1. non-crystalline GeS2, reaction S-S + H2O → S-OH + H-S of one molecule with one S-S bond, at one 2.05 Å bond picked for a low product, with the attacked S bonded to 2 S, and the leaving S to 1 S and 1 Ge at an angle of 98° to the bond: transition-state theory on r2SCAN+rVV10 (remark: not checked against measurements; a learned potential made the glass; no tunnelling or back reaction) log10 of the pre-exponential factor in s⁻¹ at 25 °C, including the zero-point contribution 12.3, common logarithm of the rate constant in s⁻¹ at T = 400 °C, given a molecule neighboring the bond -5.5, decadic logarithm of the rate in s⁻¹, normalised per bond, with the dissolved molecules in equilibrium with 1 bar of gas at 400 °C -8.9, log10 of the pre-exponential factor in s⁻¹ at 400 °C, including the zero-point contribution 11.3, common logarithm of the rate constant in s⁻¹ at T = 900 °C, given a molecule neighboring the bond 1.3, decadic logarithm of the rate in s⁻¹, normalised per bond, with the dissolved molecules in equilibrium with 1 bar of gas at 900 °C -3.0
2. amorphous SiOₓ with x = 1.75 (modelled as Si40O70), reaction Si-O + HBr → Si-Br + H-O of one molecule with one Si-O bond, at one 1.62 Å bond picked as typical, with the attacked Si bonded to 4 O, and the leaving O to 2 Si at an angle of 127° to the bond: transition-state theory on r2SCAN+rVV10 (remark: not checked against measurements; the glass is a bond-switching model; rough, as the saddle's unstable mode wasn't resolved; the attacked bond doesn't fully break; no tunnelling or back reaction) log10 of the pre-exponential factor in s⁻¹ at 900 °C, including the zero-point contribution 11.4